Calculated properties

PBEsol predicts that the (100) surface of Mn$_2$Fe [C2/m] (13.0-Å-thick slab) (remark: doubtful) has a total magnetic moment per atom of 0.07 μB/atom. HSE06 gives the (100) surface of ZrCo$_2$P$_2$ [I4/mmm] (3.7-Å-thick slab) a total magnetic moment per atom of 0.62 μB/atom.